Simulation summary

| Formula | Space group | Case | Theory | Remark | Surface energy γ [J/m2] | measured |
|---|---|---|---|---|---|---|
| (11-20) InGaAlP₃ surface | P3m1, No. 156 | slab thickness = 7.9 Å | DFT-PBEsol | - | 0.77 | - |
| Co2PtAl | Pmmm | (110) surface, 6.4 Å film | EAM (force field) | - | 1.91 | - |
| FeNiB2 | Pmn21 | (010) surface, 5.1 Å film | DFT (LDA) | doubtful: it includes the strain energy of another functional's geometry | 2.95 | - |
| CoCu | P-6m2 | (11-20) surface, 7.4 Å film | DFT-PBEsol | - | 2.34 | - |
| (11-20) GaAlNAs surface | P3m1, No. 156 | slab thickness = 9.0 Å | DFT-PBE | - | 0.04 | - |
| (11-20) GaAlAsBi surface | R3m, No. 160 | slab thickness = 6.5 Å | PET-OMAD-S (machine-learned potential) | - | 0.44 | - |
| (100) Ni₂InBi surface | Pmn2₁, No. 31 | slab thickness = 4.1 Å | SevenNet-l3i5 (machine-learned potential) | - | 0.43 | - |
| (11-20) NaCrSe₂ surface | R-3m, No. 166 | slab thickness = 3.7 Å | DFT-PBEsol | - | 0.52 | - |
| (11-20) SrLi₄CTe surface | R3m, No. 160 | slab thickness = 8.5 Å | DFT (LDA) | doubtful: the cells may differ in a second way, such as a distortion that only some of them made, so their differences needn't come from the stated change | 0.43 | - |
| (11-20) wurtzite indium monoarsenide surface | P6₃mc, No. 186 | slab thickness = 8.6 Å | PBEsol+D3(BJ) | doubtful: it includes the strain energy of another functional's geometry | 0.71 | InAs (F-43m): surface energy = 0.43 J/m² (single crystal, (110) face, indentation) |
| (110) MnAu₄ surface | I4/m, No. 87 | slab thickness = 9.1 Å | PET-OMat-S (machine-learned potential) | - | 1.00 | - |
| hcp Fe | P63/mmc | (0001) surface, 9.5 Å film | EAM (force field) | - | 2.27 | Fe (bcc, Im-3m): mean surface energy = 2.1 J/m² |